compound  symmetry  case  method  remark  result
tetragonal TiCaO3  -  +1.5% uniaxial strain along [110], other dimensions held  rigid-ion Morse (force field)  -  energy relative to the unstrained cell 2.112 meV/atom; uniaxial stress, positive in tension 3.913 GPa
NiRe5  P4/mmm  -  DFT-PBEsol  -  energy of formation 0.11 eV/atom
Fe2WCSn  P4/mmm  +2% biaxial strain in the (001) plane  r2SCAN+rVV10  -  net moment 0.80 μB/atom
La4HfZrO10  Amm2  -  rSCAN  doubtful  hole mass (harmonic mean over directions) 1.854 m_e
Ca4Zn2N2BiSb  P4/mmm  P4/mmm order with 100% unlike pairs  DFT-r2SCAN  -  density of states within about 0.4 eV of the Fermi level 0.109 states/eV per atom; energy relative to the I4/mmm order -0.773 meV/atom
Zn2Ge2PAs3  P1  +1% uniaxial strain along [100]  CHGNet 0.3.0 (machine-learned potential)  -  volume 23.0 Å³/atom
WAu3  Pmmn  -  HSE03  -  calculated band gap 0.00 eV
PdLa4O8  Cmmm  -  DFT-HSE06  -  volume 14.2 Å³/atom
Ge6SnSSe6  R3m  -  DFT-r2SCAN  -  energy of formation -0.20 eV/atom
SnIn2Ni4Sb  Pm  -  MACE-MPA-0 (machine-learned potential)  -  shear modulus (Hill average) 36.66 GPa; Young's modulus (Hill average) 98.40 GPa; Poisson's ratio (Hill average) 0.342; longitudinal speed of sound in a polycrystal 4.149 km/s; transverse speed of sound in a polycrystal 2.033 km/s; elastic Debye temperature 267.0 K
NiZrSi3  Cmmm  at 3 GPa  DFT-HSE06  -  calculated band gap 0.00 eV
Mn3CrTa2  R-3m  spins parallel  DFT (LDA)  -  net moment 0.00 μB/atom